Calculated properties

Crystal & Symmetry & Case & Functional & Result \\
\hline
CrGaNbO8V & Cm & - & DFT-PBEsol & net magnetization 0.2 Bohr magnetons per atom \\
GeSi2Sn3 & P-1 & - & DFT-HSE06 & formation enthalpy 0.1 eV per atom \\
IrTa2Ti3 & R-3m & - & DFT-HSE06 & near-Fermi-level density of states (DOS, window half-width ≈ 0.4 eV) 0.526 states/eV per atom \\
FePbRh2 & I4/mmm & - & DFT-HSE06 & near-Fermi-level density of states (DOS, window half-width ≈ 0.4 eV) 0.247 states/eV per atom; electron spin polarization in an energy window around E_F -9.04 %; highest spin magnetic moment among all atomic sites 3.619 μ_B \\
Mg2Pd2Sc & C2/m & - & DFT (LDA) & near-Fermi-level density of states (DOS, window half-width ≈ 0.2 eV) 0.460 states/eV per atom \\
PbSi2Sn3 & Imm2 & - & DFT-r2SCAN & unit-cell edge length a 4.396 Å; b 4.431 Å; unit-cell edge length c 18.89 Å; D_calc 5.590 g cm⁻³; avg. NN distance r_NN 2.676 Å; distance from lead to the closest atom in its first coordination shell 2.692 Å \\
Co3Pt & Pm-3m & - & DFT (LDA) & compression modulus 260 GPa \\
BInN2 & P-4m2 & - & PET-OMat-S (machine-learned potential) & average κ_L at 300 K 21.63 W/(m K); in-plane (⊥ c) lattice thermal conductivity at 300 K 22.63 W/(m K); κ_L,c(300 K) 19.64 W/(m K); average κ_L at 300 K (isotopically pure) 21.75 W/(m K) \\
Ca2Ni3Sn & R-3m & - & DFT-PBEsol & elastic stiffness c33 167.0 GPa; elastic stiffness c44 27.94 GPa; direction-averaged Drude plasma frequency 4.115 eV; ħω_p,ab 3.287 eV; Drude plasma energy ħω_p along the c axis 5.404 eV; ⟨ρλ⟩ (orientational average) 12.96 10⁻¹⁶ Ω m² \\
Ba2NF & R-3m & at 6 GPa & rev-vdW-DF2 & atomic volume 21 Å³/atom \\
MgCN2 & P63/mmc & - & DFT-r2SCAN & unit-cell edge length a 3.254 Å; unit-cell edge length c 9.422 Å; D_calc 2.473 g cm⁻³; avg. NN distance r_NN 1.467 Å; distance from nitrogen to the closest atom in its first coordination shell 1.226 Å; longest center-to-vertex distance in the N coordination polyhedron 1.226 Å \\
Sn2GePb5 & Pm & - & HSE03 & near-Fermi-level density of states (DOS, window half-width ≈ 0.2 eV) 0.151 states/eV per atom \\